DFT results

r²SCAN run on oxygen vacancy near the Si4O5N2/Si(001) interface, 0.3 Å into the amorphous Si4O5N2 from interface 1, total charge 0, reaction: Si-Si + NH3 → Si-NH2 + H-Si (remark: one path at one site in one model; an end point may not be fully relaxed; more than one step, with one saddle converged; not checked against measurements) finished: energy of the transition state relative to the neutral site alone and NH3 in the gas = 1.83 eV